Simulation summary

HSE run on PdAu3In (space group C2/c), Al substituting for In, 1 in 6 finished: density of states N(E) averaged over approximately EF ± 0.4 eV = 0.237 states/eV per atom
PBEsol+D3(BJ) run on Sn4SeS4 (space group I4/m, no. 87) finished: calculated energy gap = 0.00 eV